DFT results

## lattice diffusion of Pt in Ru
RPBE results
remark: the same calculation in r2SCAN missed its lab check
migration energy of the substitutional platinum–ruthenium vacancy complex: 2.24 eV

## amorphous In-Ga-Zn-O (In:Ga:Zn = 1:1:4), In atom (bonded to 5 O at 2.10 to 2.24 Å), defect-free, quenched sample 6
r2SCAN with semicore states results
remark: such values missed their lab check, which had only other elements; a learned potential made the glass
C_Q(¹¹⁵In): -117 MHz